Calculated properties

HSE06 gives a Sb-on-Zr substitution (Sb<sub>Zr</sub>) in AlB2-type zirconium boride (P6/mmm, #191) (4.17% Sb) a mean density of states in a window of roughly ±0.4 eV centred on E<sub>F</sub> of 0.101 states/eV per atom. r2SCAN+SOC gives the (100) facet of RbCl<sub>2</sub> (I4/mmm, #139) (4.5 Å film) an electron affinity (EA) of 3.46 eV.